DFT results

Formula	Space group	Case	Theory	Remark	Result
β-Si3N4	P63/m	C on Si's site, charge 0	r2SCAN	such values missed their lab check	initial-state N 1s core-level binding energy shift relative to the pristine crystal for an atom 3.4 Å from the defect center -0.07 eV; initial-state N 1s core-level binding energy shift relative to the pristine crystal for an atom 4.3 Å from the defect center 0.14 eV
wurtzite AlN	P63mc	Zn on Al's site next to a vacancy of N, charge 0	r2SCAN	such values missed their lab check	mean N 1s BE shift vs. defect-free bulk in the initial-state approximation (2 atoms 2.5 Å from the defect centre, lower-valued of 2 groups at this distance) -0.32 eV; N 1s BE(defective) − BE(pristine), initial state only, single atom, higher-valued of 2 kinds of site at 2.5 Å from the defect centre -0.27 eV; initial-state N 1s core-level binding energy shift relative to the pristine crystal for an atom 2.9 Å from the defect center 0.14 eV; initial-state chemical shift of the N 1s binding energy with respect to the defect-free host, averaged over 2 atoms located 3.2 Å from the center of the defect 0.19 eV; initial-state chemical shift of the N 1s binding energy with respect to the defect-free host, averaged over 2 atoms located 3.6 Å from the center of the defect 0.29 eV; initial-state N 1s core-level binding energy shift relative to the pristine crystal for an atom 3.9 Å from the defect center 0.22 eV
GaN	-	P_N-Ga_i pair, charge +1	r2SCAN	such values missed their lab check	initial-state ΔE_B(N 1s), defective minus perfect crystal, for a single atom 2.5 Å from the defect centre (lower signed value of 2 site types there) -0.10 eV; N 1s BE(defective) − BE(pristine), initial state only, single atom, higher-valued of 2 kinds of site at 2.5 Å from the defect centre 1.02 eV; initial-state N 1s core-level binding energy shift relative to the pristine crystal for an atom 2.9 Å from the defect center 0.09 eV; initial-state N 1s core-level binding energy shift relative to the pristine crystal for an atom 3.0 Å from the defect center 0.43 eV; initial-state N 1s core-level binding energy shift relative to the pristine crystal for an atom 3.2 Å from the defect center 0.53 eV; initial-state N 1s core-level binding energy shift relative to the pristine crystal for an atom 3.7 Å from the defect center 0.04 eV